First-principles data

## amorphous InGaZnO4, O atom (bonded to 1 In, 1 Ga and 2 Zn; 2.80 Å from the defect) at an O vacancy holding two H (charge +2; as one H on metal and a hydroxyl; the missing O was bonded to 3 In and 1 Zn; nearest metals In at 2.0 Å, In at 2.3 Å, In at 2.4 Å, Zn at 2.4 Å and Zn at 3.0 Å)
LAK on r²SCAN geometries results
remark: such values missed their lab check; a learned potential made the glass
nuclear quadrupole coupling constant C_Q of ¹⁷O: 3.13 MHz

## low quartz (SiO2), As_Si-V_O pair, charge 0, spin 1/2, about C1 symmetry, nucleus: O with 1 Si at 1.60 Å and 1 As at 1.78 Å, 4.56 Å from the atom with the most spin
r²SCAN on HSE06 geometries results
quadrupolar coupling constant χ of oxygen-17: -6.46 MHz
site spin magnetisation (Voronoi-cell integration): 0.078 electrons

## bare Mo(110), C atom (bonded to O and 2 C, and to Mo of the surface) of intact adsorbed acetylacetone (enol), coverage 0.89 per nm²
RPBE ΔSCF on r²SCAN+rVV10 geometries results
remark: its lab check passed, but had no case like this
C 1s core-level binding energy (CLBE, Fermi-level reference, aligned to one measured peak): 285.89 eV

## adsorbate-free Si0.75Ge0.25(001)-(2×1), reaction Si2H6(g) → Si2H5* + H* (dissociative adsorption) at the two atoms of one dimer (bare Si and bare Si), 2.41 nm² cell
HSE06-D3(BJ)//r²SCAN+rVV10 results
remark: not checked against measurements; one random arrangement of the alloy
ΔE_ads before reaction (negative if bound): -0.82 eV
overall reaction energy, from the separated reactants to the product: -2.62 eV

## diamond cubic Si in Fd-3m, Ge on Si's site next to Zn on Si's site, charge 0, spin 1, about Cs symmetry, nucleus: Si with 4 Si at 2.36 Å, 3.83 Å from the atom with the most spin, mean of 2 alike
r²SCAN on HSE06 geometries results
remark: the ground state is unsure
site spin magnetisation (Voronoi-cell integration): 0.034 electrons

## CCN* → CN* + C* on the Ni-terminated δ-Ni2Si(100) surface (b < a < c)
harmonic transition-state theory on RPBE//rev-vdW-DF2 results
decadic logarithm of the forward rate coefficient in s⁻¹ at 200 °C: 1.4
decadic logarithm of the forward rate coefficient in s⁻¹ at 300 °C: 3.5
decadic logarithm of the forward rate coefficient in s⁻¹ at 400 °C: 4.9
log10 of the backward rate constant in site⁻¹ s⁻¹ at 300 °C and unit coverages: 2.3

## surface-hydroxylated m-HfO2(-111) (2.3 OH_t and 2.3 OH_br per nm²), C atom (in C8H13HfO; bonded to 3 H and Hf, and to Hf of the surface) of the adsorbed product of the step O-H* + Hf(MeCp)2Me(OMe) → O-Hf(MeCp)Me(OMe)* + MeCpH, coverage 0.76 per nm²
PBEsol ΔSCF on r²SCAN+rVV10 geometries results
remark: its lab check passed, but had no case like this; the product may have lower forms
EB(C 1s) (adsorbate-free surface E_vac = 0, calibrated to one experimental line): 288.43 eV

## FeSi-type RhSi, averaged over orientations, single crystal with fully diffuse surfaces
r²SCAN + a Boltzmann size-effect model results
remark: not checked against measurements; its bulk resistivity comes from a calculation that missed its lab check; leaves out conduction by topological surface states
ρ(295 K) of a square wire, w = h = 5 nm: 225 uOhm cm
ρ(295 K) of a square wire, w = h = 10 nm: 147 uOhm cm
ρ(295 K) of a square wire, w = h = 20 nm: 106 uOhm cm
ρ(295 K) of a square wire, w = h = 50 nm: 80.4 uOhm cm

## diamond-cubic Ge in Fd-3m, Gd on Ge's site, with the pure elements as reservoirs
HSE06 results
remark: an unsure finite-size correction; the guest's 4f shell is frozen; not checked against measurements
formation energy for EF in the middle of the band gap: 1.41 eV
q minimizing the formation energy E_f(q) at EF = Eg/2 above the VBM: -1 e
formation energy in the -1 charge state with the Fermi level at the valence band maximum: 1.78 eV

## bare Ru(0001), reaction AlMe2(OiPr) → AlMe(OiPr)* + Me* (AlMe2(OiPr) = isopropoxodimethylaluminium) at a full inhibitor layer of acetylacetone (enol) (bound by Hacac → C5H7O2* + ½ H2; 2.5 per nm²), less one molecule per cell,, 1.57 nm² cell, gas at 10 Pa
transition-state theory on optB88-vdW//r²SCAN+rVV10 results
remark: not checked against measurements; other bonds change too; with estimated vibrations
log10 of the net rate per site in s⁻¹ at 150 °C, for this reaction in the absence of competing ones: 4.4
log10 of the net rate per site in s⁻¹ at 250 °C, for this reaction in the absence of competing ones: 4.3
log10 of the net rate per site in s⁻¹ at 350 °C, for this reaction in the absence of competing ones: 4.3

## gas-phase ion-pair formation e⁻ + dmae → CH2NMe2⁻ + HCHO⁺ + e⁻, parent molecule: 2-dimethylaminoethoxyl radical
CCSD(T)//ωB97X-D3(BJ) results
remark: not checked against measurements
thermodynamic threshold energy at 0 K: 11.19 eV

## polar orthorhombic ZrO2 (space group 29) with cation-site Yb at 6.25% and compensating O vacancies on 1.56% of the O sublattice, stress-free, one quasi-random Zr30Yb2O63 cell, single domain, axis 1 the long one and 3 along the polarization as counted from fluorite
HSE06 results
remark: not checked against measurements
C44: 83 GPa
C55: 71 GPa
C66: 108 GPa